Simulation summary

Calculations on near-interface O vacancy in Si4O5N2/Si(001) (0.8 Å into the amorphous Si4O5N2 from interface 1, total charge 0, reaction: among the atoms of Si-Si + HF, a step that breaks F-H and forms Si-F and Si-H) with r²SCAN (remark: one path at one site in one model; a more direct path may be much lower; an end point may not be fully relaxed; may include a change elsewhere in the stack; more than one step, with one saddle converged; the path dips below its end; the products have a lower arrangement; not checked against measurements) yield an energy of the transition state relative to the final state of 3.12 eV.
Calculations on an ordered monolayer of the alkyne C20H38 (R-C≡CH → RCC* + ½ H2, R = octadecyl) on pristine Ta(110) with optB88-vdW on rev-vdW-DF2 geometries (remark: this kind of calculation missed its lab check) yield an optimal packing density among 3.72, 4.35 and 5.21 (lowest energy per molecule) of 4.35 molecules/nm².
Calculations on the etch step (*O)3SiCl + HCl(g) + H2O(g) → (*O)2SiCl2 + *OH + H2O(g) (HCl breaking the Si-O back bond, with H2O as the proton's relay) on α-cristobalite SiO2(101) slab terminated by 4.9 single Si–OH groups per nm² of surface (cell area 1.63 nm²) with transition-state theory on RPBE//r2SCAN+rVV10 (remark: r2SCAN+rVV10 missed its lab check on barriers; a higher saddle may lie on the way; a lower path may exist; a proton is already shared or passed in the adsorbed state) yield a common logarithm of the rate coefficient in s⁻¹ for crossing the barrier from the adsorbed state at 25 °C of -25.9 and a common logarithm of the rate coefficient in s⁻¹ for crossing the barrier from the adsorbed state at 250 °C of -8.9.
Calculations on an In atom (bonded to 6 O; 2.50 Å from the defect) at interstitial H (charge +1; as a hydroxyl; nearest metals Zn at 2.4 Å, Ga at 2.4 Å, In at 2.4 Å, In at 2.5 Å and Zn at 2.6 Å) in amorphous 5:1:3 indium-gallium-zinc oxide with HSE06 on r2SCAN geometries (remark: such values missed their lab check, which had only other elements; a learned potential made the glass) yield a nuclear quadrupole interaction constant C_Q(¹¹⁵In) of 140 MHz.
With r²SCAN, we obtain for the complex formed by a Ti-for-Si substitution and a N vacancy in beta-Si3N4 (P63/m) (charge +3, on the N site with 3 Si at 1.73 Å, atom: Ti with 4 N at 1.85 to 2.27 Å, part of the defect) a net Bader charge on Ti in the ground state of 2.01 e.
Calculations on Ni at an interstitial site in ZrSiO4 (I41/amd) with r²SCAN (remark: a lower state may be missing) yield a Ni local moment for q = +2 (PAW sphere) of 1.58 μ_B and a Ni local moment for q = +1 (PAW sphere) of 0.92 μ_B.
Calculations on an In atom (bonded to 6 O; to 5 O without the defect; 3.71 Å from the defect) at interstitial H (charge -1; as a hydroxyl; nearest metals Ga at 2.1 Å, Ga at 2.3 Å, In at 2.4 Å, Zn at 2.7 Å and Zn at 3.2 Å) in amorphous 2:3:1 indium-gallium-zinc oxide with r²SCAN (remark: such values missed their lab check, which had only other elements; a learned potential made the glass; the structure isn't a minimum in HSE06; metals trap two of the electrons, and in HSE06 such forms are almost never as stable as charge +1; the sign means little, as η is near 1) yield a nuclear quadrupole interaction constant C_Q(¹¹⁵In) of -233 MHz and an asymmetry parameter η of the electric field gradient tensor of 0.90.
Calculations on the complex formed by a N-for-O substitution and a Si-for-Hf substitution in HfZrO4 (Pc) (polar orthorhombic phase, Hf and Zr in alternate (001) planes, charge 0, spin 1/2, on the O site with 2 Hf and 1 Zr at a mean 2.11 Å, about C1 symmetry, nucleus: Si with 4 O at 1.68 to 1.98 Å and 1 N at 1.83 Å, part of the defect, 1.83 Å from the atom with the most spin) with r2SCAN on HSE06 geometries (remark: this charge is never the stable one) yield a Voronoi spin population of the atom of -0.013 electrons.
With r2SCAN on HSE06 geometries, we obtain for the complex formed by a Sc-for-Zr substitution and an Y-for-Zr substitution in monoclinic ZrO2 (P21/c) (charge -1, spin 1/2, about C1 symmetry, nucleus: Y with 7 O at 2.16 to 2.36 Å, part of the defect, 2.36 Å from the atom with the most spin) (remark: this charge is never the stable one; the isotropic part lacks core polarization) an isotropic HFCC of ⁸⁹Y of 3.69 MHz and an axial component b of the ⁸⁹Y hyperfine tensor (where A∥ = a + 2b) of 0.14 MHz.
With HISS, we obtain for an O vacancy near the interface of SiO2 on the polar faces of Al0.25Ga0.75N (5.9 Å into the amorphous SiO2 from interface 1, the metal face, (0001), of Al0.25Ga0.75N against SiO2, total charge 0, reaction: among the atoms of Si-Si + a free H atom, a step that forms Si-H) (remark: one path at one site in one model; a more direct path may be much lower; a doubtful saddle; no saddle lies above both ends; not checked against measurements) an ETS relative to the isolated neutral site and a free H atom of 0.10 eV.
With rev-vdW-DF2, we obtain for interstitially dissolved N in the subsurface region of Ti5Si3(0001) terminated by Si and Ti (4.2 N/nm² adlayer (2 per cell), weakest-bound atom placed in its most stable position 2.15 to 4.3 Å beneath the surface, all others adsorbed) a N local vibrational mode (LVM) frequency, lowest of three, host frozen of 467 cm-1, a N local vibrational mode (LVM) frequency, middle of three, host frozen of 481 cm-1 and a wavenumber ν̃ of the highest of three localised nitrogen vibrations in a static lattice of 486 cm-1.
With r²SCAN, we obtain for an O atom (bonded to 2 In, 1 Ga and 1 Zn; 3.03 Å from the defect) at interstitial H (charge -1; as H on metal; nearest metals Zn at 1.7 Å, Zn at 1.7 Å, Zn at 2.5 Å, Zn at 2.7 Å and In at 3.0 Å) in amorphous 2:1:3 indium-gallium-zinc oxide (remark: not checked against measurements; a learned potential made the glass; usually not the lowest form at this charge; includes a lasting rearrangement of the glass; without the cell's charged background, about 0.2 eV higher per unit of positive charge; with the core hole its sign may differ) an O 1s BE shift (initial state only) vs. mean O BE of the defect-free film of 0.39 eV and an initial-state ΔBE(O 1s) vs. the same atom without the defect of -0.30 eV.
Calculations on polar orthorhombic (Pca21) Hf0.5Zr0.5O2 with N on 3.12% of the anion sites and compensating vacancies on 1.56% of the O sites ((111) growth plane, -2% biaxial strain, disorder represented by a single quasi-random Hf16Zr16O61N2 supercell) with r²SCAN (remark: not checked against measurements) yield a cell length a of 5.222 Å, a cell parameter b of 5.020 Å and a cell length c of 5.068 Å.
With r²SCAN, we obtain for the complex formed by a Zr-for-Ta substitution and a Ta vacancy in θ-TaN (in the energetically most favorable arrangement on its migration route) (remark: a rival form or path lies close; not checked against measurements) a minimum principal component of the elastic dipole tensor (positive = expansive) of -16.5 eV, a second-largest principal component of the elastic dipole tensor (positive if the defect expands the lattice) of 2.0 eV and a largest principal value of the elastic dipole tensor (positive for lattice expansion) of 7.1 eV.
With r²SCAN, we obtain for the Ti-F pair (Ti on Ru's site and F off-centre on a vacant Ru site) in Ru (ruthenium metal) (#194) (periodic simulation cell of 96 sites) (remark: this method missed its lab check on indium's pairs in Cu and Ag; may include binding to the vacancy beside F; the interaction reaches far, so further shells and periodic images may matter) a binding energy (most stable structure identified, positive for attraction and negative for repulsion) of 0.975 eV.
Calculations on the reaction ScCl3(g) + Si2Cl6(g) → Sc(SiCl3)Cl2(g) + SiCl4(g) with PBE0-D3(BJ)//ωB97X-D3(BJ) (remark: not checked against measurements; the saddle lies below the separated products) yield an enthalpic barrier at 298 K from infinitely separated reactants along the singlet reaction path of 60.3 kJ mol⁻¹.
With r2SCAN ΔSCF on r2SCAN+rVV10 geometries, we obtain for a surface O atom (bonded to H and Hf, and to In of the adsorbate; 2.1 Å below the adsorbate-free surface's top heavy atom; one of 2 alike) beside intact adsorbed InCl3 on HfO2 (amorphous, 6.7 surface OH per nm²) (at a coverage of 0.84/nm²) (remark: its lab check passed, but had no case like this; one small patch, and a learned potential made the glass) an O 1s BE (vs. E_vac of the adsorbate-free surface, one-point calibration to experiment) of 536.20 eV, an O 1s core-level shift with respect to the substrate line of 1.85 eV, an initial-state contribution to the substrate-referenced oxygen 1s binding-energy shift of 0.97 eV and a ΔBE_final(O 1s) vs. substrate peak of 0.88 eV.
With HSE06, we obtain for Mg on Ga's site next to Mg on Ga's site in beta-Ga2O3 (C2/m) (charge 0, spin 1, on the Ga site with 4 O at a mean 1.84 Å and the Ga site with 6 O at a mean 2.00 Å, about C1 symmetry, nucleus: Ga with 4 O at 1.82 to 1.88 Å, 1.88 Å from the atom with the most spin) (remark: the isotropic part lacks core polarization) a ⁶⁹Ga A-tensor eigenvalue of least magnitude of -37.3 MHz, a gallium-69 hyperfine parameter along the principal axis of second-strongest coupling of -38.3 MHz and a largest-magnitude principal value of the ⁶⁹Ga hyperfine tensor of -39.5 MHz.
Calculations on a single Cl atom bound to the Co/Si-terminated CoSi(100) slab already bearing 5.1 I adatoms per nm² (supercell area of 1.17 nm²) with rev-vdW-DF2 (remark: the layer rearranges into a higher form than its reference, and a lower one may exist; the search may have missed a lower arrangement of the layer) yield a d_min(Cl–Si), adsorbate Cl to surface Si of 2.12 Å.
With HSE06 ΔSCF on r2SCAN+rVV10 geometries, we obtain for an F atom (in F2N; bonded to N; one of 2 alike) of reacted NF3 (split into F2N (on Ge) and F (on Ge)) on Ge(100)-(2×1), with one OH and one H on each dimer, and every OH on the same side of the row (coverage 0.78 per nm²) (remark: other products may be lower; less sure, as electrons probably drifted into a level that the hole pulls down) a F 1s BE (vs. E_vac of the adsorbate-free surface, one-point calibration to experiment) of 690.82 eV.
Calculations on theta-phase CuAl2, (112)[1-10] symmetric tilt GB, Ta on Cu site (one solute per 0.83 nm² of boundary area) with RPBE (remark: not checked against measurements) yield a segregation energy at the most stable site, relative to a substitutional site in bulk CuAl2 (negative = favorable segregation) of -1.22 eV.
Calculations on the gas-phase dissociative ionization e⁻ + LaH(OEt)2 → La(OEt)2⁺ + H + 2 e⁻ with ωB97M-V//ωB97X-D3(BJ) (remark: not checked against measurements) yield a 0 K thermochemical threshold energy of 7.56 eV.
With DD-PBE0 + transition-state theory with r2SCAN prefactors, we obtain for H_i in a-In-Hf-Zn-O (In:Hf:Zn = 3:1:2) (145-atom supercell, sample 6) (remark: a learned potential made the glass; the activation energy is too high, to judge by measurements on In-Ga-Zn oxides; corrected for the glass's own relaxation) an activation energy of diffusion for the defect in the +1 charge state, 100–400 °C of 1.67 eV and a log D0 (base 10, D0 in cm²/s) from the Arrhenius relation D = D0 exp(-Ea/kT), q = +1, 100 to 400 °C of -0.9.
Calculations on Ta migration by the vacancy mechanism in HfB2 (P6/mmm) (on Hf's site, paired with a vacancy of Hf) with PBEsol on r2SCAN geometries (remark: the same calculation in r2SCAN missed its lab check; may not be converged with the cell's size) yield an activation energy for diffusion with a frozen-in vacancy concentration of 7.12 eV.
Calculations on the band of the in-plane vibration of H bonded to three Rh (the lower in wavenumber of 2 such; one mode per cell) at the reacting site before the step Br* + H* → HBr (earlier: HBr dissociates at a bond to H) on bare Rh(111) surface (1.0 nm² surface cell) with r2SCAN+rVV10 (remark: such values missed their lab check in r2SCAN+rVV10) yield a harmonic frequency of 752 cm-1 and a harmonic wavenumber with deuterium substituted for hydrogen of 532 cm-1.
With r²SCAN, we obtain for an O atom (bonded to 4 In; 2.60 Å from the defect) at an O vacancy with one H 3.8 Å away (charge -1; as H on metal; the missing O was bonded to 3 In; the metals nearest to the vacant site are In at 1.8 Å, In at 1.9 Å, In at 2.2 Å, In at 3.5 Å and In at 3.5 Å) in amorphous In2O3 (remark: such values missed their lab check; a learned potential made the glass; it may ionize in a larger cell; metals trap two of the electrons, and in HSE06 such forms are almost never as stable as charge +1) a C_Q(¹⁷O) of -3.51 MHz and an asymmetry parameter η of the electric field gradient tensor of 0.34.
Calculations on Zn2SnO4 (P4122) with Mo on 12.5% of the Zn sites (3.1×10²¹ cm⁻³) (periodic array of neutral dopants, site beside 6 O, at the undoped r2SCAN lattice, no spin-orbit coupling) with LAK on r2SCAN geometries (remark: not checked against measurements; the valence band edge is ill-defined) yield a calculated band centre of the majority-spin Mo d impurity band in the band gap above the VBM of 1.68 eV, a calculated lower band edge of the majority-channel Mo d gap level with respect to the VBM of 1.31 eV, a calculated top of the majority-spin Mo d impurity band in the band gap, measured from the valence band maximum of 1.89 eV, a fractional occupation of the majority-spin Mo d level within the gap of 100 % and a Mo character of the majority spin in-gap Mo d level of 78 %.
With HSE06-D3(BJ)//r2SCAN+rVV10 with a ωB97M-V cluster correction, we obtain for the reaction In(CH3)3(g) → In(CH3)2* + CH3* (dissociative adsorption) at the two atoms of one dimer (bare Si and bare Si) on otherwise hydrogen-covered, 2×1-reconstructed (001) surface of silicon (cell area 2.36 nm²) (remark: not checked against measurements) an adsorption energy E_ads of the reactant (negative = exothermic) of -0.87 eV and an E_rxn of the product vs. separated reactants of -3.31 eV.
Calculations on a Ga atom (bonded to 4 O; 3.22 Å from the defect) at an O vacancy holding one H (charge +1; as H on metal; the missing O was bonded to 1 In and 2 Ga; nearest metals Ga at 1.7 Å, In at 2.1 Å, Ga at 2.3 Å, Ga at 3.2 Å and Ga at 3.4 Å) in a-InGaO (In:Ga = 1:5) with HSE06 on r2SCAN geometries (remark: such values missed their lab check; a learned potential made the glass) yield a C_Q(⁷¹Ga) of -6.8 MHz.
Calculations on an O atom (bonded to 1 H at 0.98 Å and 1 Si at 1.64 Å with an angle of 112°; bonded to the added H; 1.5 Å into the amorphous SiO2 from the interface) at an O vacancy with added H (charge -1; 0.8 Å into the amorphous SiO2 from the interface) in a stack of SiO2 on 4H-SiC(11-20) with HSE06 ΔSCF (remark: atoms' shifts narrowly missed their lab check; one small model of the interface; its carriers may lie in a trap of the stack's own; the passivant doesn't stay bonded at the defect) yield an O 1s binding energy shift relative to the average inside the defect-free amorphous SiO2 of -2.20 eV.
With r2SCAN on r2SCAN+rVV10 geometries, we obtain for a Xe atom (no bond to the surface) of reacted XeF2 (split into Xe (with no bond to the surface) and 2 × F (on Mg)) on clean MgO(100) (at a coverage of 0.71/nm²) (remark: other products may be lower) a Xe Bader charge (ground state) of 0.00 e, a Bader charge on Xe in the core-hole state, including the charge of the hole of 0.94 e and a change in adsorbate Bader electron population from the ground state to the core-hole state (overestimates electron transfer) of 0.07.
With TASK, we obtain for a gallium vacancy near the interface of Al2O3 with the (110) surface of In0.5Ga0.5As (distance into In0.5Ga0.5As from interface 1 of 1.0 Å, interface 1 being the upper (110) face of In0.5Ga0.5As against Al2O3, neighbours 3 As + 1 O) (remark: one site in one model; the defect moves or rebonds away from this site; includes a wider rearrangement of the stack; not converged with the cell's size; the same calculation in HSE06 missed its lab check) a (+1/-1) charge transition level above the VBM of In0.5Ga0.5As of 0.05 eV.